Calculated properties

Formula & Symmetry & System & Theory & Remark & Result \\
\hline
CdZn7Se8 & #216 & interstitial selenium diffusion, path: the easiest & r2SCAN on a learned potential's paths & - & migration barrier 0.04 eV \\
Al2O3 & - & interstitial argon diffusion, θ-phase, q = 0 & HSE06 & this method missed its lab check & [0 1 0] migration barrier 0.36 eV \\
In2O3 & #206 & interstitial sulfur diffusion, bixbyite, q = +2 & r2SCAN & - & 3D migration barrier 1.46 eV \\
MgO & - & Vac_O-mediated Cl_O diffusion, rock-salt, q = +1 & r2SCAN & At the highest saddle the closed shell isn't the lowest electronic state; this method missed its lab check & 3D migration barrier 4.80 eV \\